Task: estimate the r²SCAN result for MnPt8Cu2 (C2/m).
Answer: ΔH_f -0.2 eV atom⁻¹

Q: What does r²SCAN give for the Au-Ga-Bi compound Au7GaBi2 (P-4m2)?
A: The N(E_F) is 0.35 per eV per atom.

Task: estimate the r²SCAN result for the Mg-Ag-Al compound Mg2AgAl3 (R-3m).
Answer: abs. cross section per particle volume (small sphere in water, 400–700 nm) 8.1 μm²/μm³ and abs. cross section per particle volume (small sphere in water, 700–1350 nm) 2.1 μm²/μm³

Task: estimate the r²SCAN result for ZnCu2SiTeS3 (Cm).
Answer: occupied Te 5s band center relative to the valence band maximum -11.77 eV, Te 5p orbital occupancy per atom 4.7, occupied Te 5p band center relative to the valence band maximum -3.22 eV, S 3p orbital occupancy per atom 4.9 and occupied S 3p band center relative to the valence band maximum -4.56 eV